Computed values

r2SCAN run on (21-30)-oriented InSn4 surface (P6/mmm) finished: surface energy = 0.43 J/m2
r2SCAN run on (20-1)-oriented monoclinic Co4Al13 surface (C2/m), spin polarisation off finished: surface energy = 1.53 J/m2
r2SCAN run on (010)-oriented BaPd surface (Cmcm) finished: surface energy = 0.33 J/m2
r2SCAN run on (100)-oriented SrPt2Ge2 surface (P2_1/c) finished: surface energy = 0.99 J/m2
r2SCAN run on (10-14)-oriented Ni2Be3Si surface (R3m), spin polarisation off finished: surface energy = 2.11 J/m2
r²SCAN+rVV10 run on (013)-oriented Sn3TeS5 surface (I2_12_12_1) finished: surface energy = 0.45 J/m2
r2SCAN run on (023)-oriented Nb5Ni2B5 surface (Cmcm), spin polarisation off finished: surface energy = 3.45 J/m2
r2SCAN run on (10-10)-oriented Pd3Pb2Sb surface (P6_3/mmc) finished: surface energy = 0.74 J/m2
r2SCAN run on (0001)-oriented TlScSe2 surface (R-3m) finished: surface energy = 0.19 J/m2
r²SCAN+rVV10 run on YCuSi2 (Cmcm), (131) surface finished: surface energy = 1.34 J/m2
r2SCAN run on (11-26)-oriented Ba2La2MgTi3O12 surface (R-3) finished: surface energy = 1.11 J/m2
r2SCAN run on (210)-oriented NdMnB4 surface (Pbam) finished: surface energy = 2.52 J/m2